Simulation summary

HSE06 run on calcium uranium oxide (Ca₃UO₆) in #148 finished: calculated band gap = 4.24 eV
HSE06 run on Mg₂Al₂Se₃S₂ in #164 finished: calculated band gap = 2.39 eV